{"compound": "BiCdO2Cl", "space_group": "#11", "method": "DFT (PBE)", "ΔHf [eV per atom]": -1.21}
{"compound": "distorted 1T-NbTe2", "system": "no spin", "method": "r2SCAN+rVV10", "ΔHf [eV per atom]": -0.55}
{"compound": "KMnO2", "space_group": "#11", "method": "r2SCAN+U+rVV10", "ΔHf [eV per atom]": -1.96}
{"compound": "RbMn2N2", "space_group": "I4/mmm", "method": "r2SCAN meta-GGA", "ΔHf [eV per atom]": -0.44}
{"compound": "Ba3In2S5Cl2", "space_group": "#44", "method": "r2SCAN+rVV10", "ΔHf [eV per atom]": -1.88}
{"compound": "CaRhIn", "space_group": "#62", "method": "DFT (PBE)", "ΔHf [eV per atom]": -0.53}
{"compound": "RbNa2BO3", "space_group": "#59", "method": "r2SCAN meta-GGA", "ΔHf [eV per atom]": -1.94}
{"compound": "Li2Cu2O3", "space_group": "C2/c", "method": "r2SCAN meta-GGA", "ΔHf [eV per atom]": -1.24}
{"compound": "CaGeOTeS", "space_group": "#19", "method": "HSE06+D3", "ΔHf [eV per atom]": -1.45}
{"compound": "GeVO4", "space_group": "I41md", "method": "r2SCAN+U", "ΔHf [eV per atom]": -2.20}
{"compound": "Li2MnWO6", "space_group": "#146", "method": "r2SCAN+U", "ΔHf [eV per atom]": -2.16}
{"compound": "Ba3NiS5", "space_group": "#176", "method": "r2SCAN meta-GGA", "ΔHf [eV per atom]": -1.67}